| Crystal | Space group | Method | Worst-axis ρ0λ [×10⁻¹⁶ Ω m²] |
|---|---|---|---|
| BaAu2Zn5 | #71 | r2SCAN | 17.1 |